Simulation summary

We ran optB88-vdW//r2SCAN+rVV10 on (benzene)(1,3-cyclohexadiene)ruthenium adsorbed on a full inhibitor layer of bis(dimethylamino)dimethylsilane (bound by SiMe2(NMe2)2 + H* → SiC4H12N* + C2H7N; 2.1 per nm²), less one molecule per cell, on a-SiO$_2$ slab with 4.1 surface OH per nm² (lateral cell area: 1.45 nm²) (remark: not checked against measurements; one patch of a glass that a learned potential made; the reference layer relaxed to a lower form; the slab has a lower form) and found that its ΔE$_{ads}$ for the molecularly adsorbed state (negative = stable) is -1.09 eV. We ran HSE06-D3(BJ)//r2SCAN+rVV10 on MoO2Cl2 adsorbed on a full inhibitor layer of 1,2-ethanedithiol (bound by ethanedithiol + NH2* → C2H5S2* + NH3; 3.4 per nm²) on a-Si$_3$N$_4$ slab terminated by NH$_2$ (4.3 nm⁻²) and NH (4.3 nm⁻²) (lateral cell area: 1.16 nm²) (remark: not checked against measurements; one patch of a glass that a learned potential made; the reference layer relaxed to a lower form; the slab has a lower form) and found that its ΔE$_{ads}$ for the molecularly adsorbed state (negative = stable) is -0.76 eV. When H2 adsorbed on a full inhibitor layer of (dimethylamino)trimethylsilane (bound by SiMe3(NMe2) → SiC5H14N* + ½ H2; 1.9 per nm²) on clean (0001) surface of ruthenium (lateral cell area: 1.57 nm²) is calculated with RPBE//r2SCAN+rVV10 (remark: r2SCAN+rVV10 missed its lab check on layers' densities and losses; includes a rearrangement of the surface; the adsorbed molecule has a nearly broken bond), the ΔE$_{ads}$ for the molecularly adsorbed state (negative = stable) is 0.17 eV. We ran optB88-vdW//r2SCAN+rVV10 on Mo(CO)6 adsorbed on a full inhibitor layer of benzenethiol (bound by PhSH → C6H5* + S* + ½ H2; 2.0 per nm²) on bare W(110) (1.48 nm² cell) (remark: not checked against measurements) and found that its ΔE$_{ads}$ for the molecularly adsorbed state (negative = stable) is -0.64 eV.